Simulation summary

compound  symmetry  system  theory  remark  result  observed
orthorhombic MgYLuGe2  Cmmm  -  DFT-PBEsol  -  V/N 21 Å3/atom  -
CdMnSe2  Cm  +1.6% biaxial strain in the (010) plane  LAK  doubtful  m_h* (harmonic average over directions) 0.642 m_e  -
rock-salt SrSe  Fm-3m  +3% biaxial strain in the (001) plane, other dimensions held  PBE0  -  theoretical direct gap E_g,dir 4.251 eV  unstrained SrSe (NaCl type, Fm-3m): smallest direct gap 4.47 eV (single crystal, 2 K, direct gap at X point)
TiSiO4  F-43m  -  DFT-r2SCAN  -  electron effective mass m* 3.75 m_e  -